First-principles data

Calculations on rhombohedral Cu2O3 [R-3c, No. 167] with r²SCAN yield a cell volume per atom of 9.4 Å^3/atom.

With r2SCAN+U, we obtain for triclinic Li3CoNbO5 [P1, No. 1] a cell volume per atom of 9.3 Å^3/atom.

With r2SCAN+rVV10, we obtain for CsRbPb2I6 [Fm-3m] a cell volume per atom of 49.2 Å^3/atom.

Calculations on orthorhombic CsMnFeTe3 [Imm2, No. 44] with r2SCAN+rVV10 yield a cell volume per atom of 36.3 Å^3/atom.